First-principles data

titanium monosilicide (TiSi) [Cmmm, no. 65], (100)-oriented surface, thickness t = 7.3 Å / WC / density of states within about 0.2 eV of the Fermi level 0.710 states/eV per atom
AuZnGe2 [Pmn21, no. 31], (100)-oriented surface, thickness t = 4.0 Å / PBE / density of states within about 0.2 eV of the Fermi level 0.480 states/eV per atom
B20 chromium monosilicide, (001)-oriented surface, thickness t = 9.1 Å / LDA (remark: doubtful) / density of states within about 0.2 eV of the Fermi level 0.974 states/eV per atom
alpha-molybdenum disilicide, (001)-oriented surface, thickness t = 15.7 Å / r2SCAN (remark: doubtful) / density of states within about 0.2 eV of the Fermi level 0.193 states/eV per atom
MoWSi4 [Cmme, no. 67], (110)-oriented surface, thickness t = 7.8 Å / PBEsol / density of states within about 0.2 eV of the Fermi level 0.419 states/eV per atom
aluminum (Al) / RPBE / density of states within about 0.2 eV of the Fermi level 0.391 states/eV per atom / mean Fermi velocity 14.99 10⁵ m/s
iron diantimonide (FeSb2) [Pnnm, no. 58], (010)-oriented surface, thickness t = 6.5 Å / PBE / density of states within about 0.2 eV of the Fermi level 1.001 states/eV per atom / spin polarisation near the Fermi level -46.38 % / largest spin moment on one atom 1.720 μB
CdPbTe2 [R-3m, no. 166] / AM05 (remark: doubtful) / density of states within about 0.2 eV of the Fermi level 0.098 states/eV per atom